Within r2SCAN+rVV10, Ba1 I4 Li2 (101) in Pnma, #62 is found to have a surface energy γ of 0.27 J m-2.